Calculated properties

Q: What does r²SCAN give for K2TaCl6 (#225) (+1% biaxial strain in (110), no Poisson relaxation)?
A: The density of states within about 0.2 eV of the Fermi level is 1.024 states/eV per atom, the energy relative to the unstrained cell is 0.425 meV/atom and the mean in-plane stress, positive in tension is 0.396 GPa.

Task: estimate the rVV10 result for C20Br14N4 (#2) (P = 3 GPa).
Answer: volume 17 Å³/atom

Task: estimate the mBJ result for NaSrGeNbO6 (F-43m).
Answer: mean electron mass 1.39 m_e

Q: What does r²SCAN give for Co6BGe2 (#189)?
A: The net moment is 0.8 μB/atom.